DFT results

baddeleyite-type hafnium(IV) oxide, Ta-on-Hf substitution complexed with a Sn-on-Hf substitution (Ta_Hf–Sn_Hf), charge 0, spin 1/2, about C1 symmetry, nucleus: O with 1 Ta at 2.10 Å, 2 Hf at 2.14 to 2.23 Å and 1 Sn at 2.41 Å, 2.41 Å from the atom with the most spin / DD-PBE0 on HSE06 geometries (remark: this charge is never the stable one) / a_iso(¹⁷O): -46.2 MHz / ¹⁷O anisotropic hfi parameter (A∥ − a)/2: -4.19 MHz / spin density integrated over the atom's Voronoi cell: 0.051 electrons
alpha-aluminum(III) oxide (R3̄c), Y-on-Al substitution complexed with a Ga-on-Al substitution (Y_Al–Ga_Al), charge -1, spin 1/2, about C1 symmetry, nucleus: O with 2 Al at 1.74 to 1.83 Å, 1 Ga at 2.04 Å and 1 Y at 2.20 Å, 2.04 Å from the atom with the most spin / r2SCAN on HSE06 geometries (remark: this charge is never the stable one; in a test radical the isotropic part was over 25% off the all-electron value) / a_iso(¹⁷O): -173 MHz / ¹⁷O anisotropic hfi parameter (A∥ − a)/2: -19.6 MHz